According to r2SCAN, AgMg2AlS4 (space group I-42m) has a highest polar longitudinal frequency of 478 cm-1. At the r²SCAN+U and HSE06 level, groatite (CaH2Mn2NaO12P3) shows a highest polar longitudinal frequency of 2711 cm-1.